HSE06 hybrid DFT gives indium on the arsenic site near the HfO2/indium-terminated InAs(001) interface (5.0 Å into the InAs from interface 2, the lower cation-terminated (001) face of InAs against HfO2, at a site bonded to 4 In, Fermi level at the VBM of InAs, against tetragonal In and grey As) (remark: one site in one model; a hybrid's energy for a metal is a doubtful reference; not checked against measurements) a ΔEf, charge state +2 of 2.42 eV, a ΔEf, charge state +1 of 2.34 eV, a ΔEf, charge state 0 of 2.51 eV, a ΔEf, charge state -1 of 2.98 eV and a ΔEf, charge state -2 of 3.77 eV.

HSE06 on r²SCAN geometries predicts that an In atom (bonded to 6 O; 3.16 Å from the defect) at an O vacancy (charge +2; the missing O was bonded to 2 In and 1 Ga; nearest metals In at 1.9 Å, In at 2.3 Å, Ga at 2.6 Å, Ga at 3.1 Å and In at 3.2 Å) in amorphous ternary oxide containing indium and gallium in a mole ratio of 1 to 1 (remark: such values missed their lab check, which had only other elements; a learned potential made the glass) has an indium-115 quadrupolar coupling C_Q of 244 MHz.

r2SCAN meta-GGA gives Ge_i in amorphous Ni50Zr50 (starting positions at the largest voids, after relaxation, mean over sites) (remark: a learned potential made the glass) an electrons lost by Ge at its resting site (Bader analysis) of -1.06 e, a VB(Ge), relaxed site of 19.5 Å^3, a Ge magnetic moment at the energy minimum of 0 μ_B and a nearest-neighbour distance from Ge at its equilibrium position of 2.38 Å.

PBEsol ΔSCF on r²SCAN+rVV10 geometries gives a Si atom (in ClH3NSi; bonded to H, N and Cl, and to O of the surface) of the adsorbed product of the step O-SiHCl2* + NH3 → O-SiHCl(NH2)* + HCl (earlier: SiHCl3 binds at O-H and loses Cl as HCl) on hydroxylated α-cristobalite SiO2(101) (single silanols, 4.9 OH/nm²) (areal coverage of 0.61 per square nanometer) (remark: not checked against measurements; the product may have lower forms) a Si 2p3/2 core-level binding energy shift ΔEB referenced to Si coordinated by H and 3 Cl in the free SiHCl3 molecule of -1.09 eV.

r2SCAN meta-GGA gives the Mg(Al)-Sr(La) complex in rhombohedral LaAlO3 (lowest formation energy configuration for each q) (remark: rough, as the host's stress is far from linear; not checked against measurements) a defect relaxation volume for q = 0 of 11.8 Å^3, a formation energy sensitivity to equibiaxial tensile strain in the (001) plane for the defect with charge 0, ∂E_form/∂ε of -284 meV/%, a dE_f/dε for uniaxial stress ∥ [100] (ε > 0 in tension, q = 0, min. over orientations) of -91 meV/% and a maximum ∂E_form/∂ε over orientations, uniaxial tension along [100] with lateral relaxation, charge state 0 of -31 meV/%.

r²SCAN-D4//ωB97X-D3(BJ) predicts that the gas-phase oxidative addition Rh(C2H4)(acac) + N2H4 → Rh(C2H4)(acac)(NH2)2 (acac: acetylacetonate) (remark: the same calculation in ωB97M-V missed its lab check on transition metals' reaction enthalpies) has a ΔHr(T = 298 K) of -153.8 kJ mol⁻¹.

DD-PBE0 on HSE06 geometries predicts that C on Si's site next to Ge on Si's site in beta-Si3N4 [P63/m] (charge +1, spin 1/2, about C1 symmetry, nucleus: N with 2 Si at 1.73 to 1.74 Å and 1 Ge at 1.82 Å, 2.74 Å from the atom with the most spin) has an a_iso(¹⁴N) of 8.44 MHz, a nitrogen-14 anisotropic hyperfine parameter (A∥ − a)/2 of 4.63 MHz, a ¹⁴N quadrupole coupling constant e²qQ/h of -2.29 MHz and a net spin within the atom's Voronoi cell of 0.080 electrons.

RPBE on rescaled r²SCAN geometries gives the N(i) defect in tungsten carbide W2C [P-31m, trigonal] (N_C plus the kicked-out C atom, p_NH3 = p_H2 = 1 bar, competing compounds not considered) (remark: not checked against measurements; the lowest interstitial has a host atom off its site, which may take a high barrier to reach; in the undisturbed crystal it would dissolve less, bind to vacancies more strongly and perhaps move faster) a log10 of the equilibrium concentration of dissolved N in atoms per host atom at 100 °C of -25.0, a log10 of the equilibrium concentration of dissolved N in atoms per host atom at 400 °C of -13.2 and a log10 of the equilibrium concentration of dissolved N in atoms per host atom at 800 °C of -7.6.